Simulation summary

1. Al5In3Ga4Te2Se10, sheet: DFT-PBE (remark: doubtful: it includes the strain energy of another functional's geometry) energy of mixing from In4Ga2TeSe5 and Al4Ga2TeSe5 as such sheets -0.146 meV/atom